Crystal	System	Theory	Remark	Ga 1s BE shift (initial state only) vs. mean Ga BE of the defect-free film [eV]	Ga 1s binding energy shift in the initial-state approximation, relative to the same atom without the defect [eV]
amorphous In-Ga-Zn oxide (In:Ga:Zn = 3:2:1)	Ga atom (bonded to 5 O; to 4 O without the defect; 3.93 Å from the defect) at an O vacancy (charge 0; the missing O was bonded to 3 In and 1 Ga; nearest metals In at 1.9 Å, In at 2.1 Å, In at 2.4 Å, Ga at 2.4 Å and Ga at 3.7 Å)	r2SCAN	not checked against measurements; a learned potential made the glass; it may ionize in a larger cell; with the core hole its sign may differ	-0.33	-0.15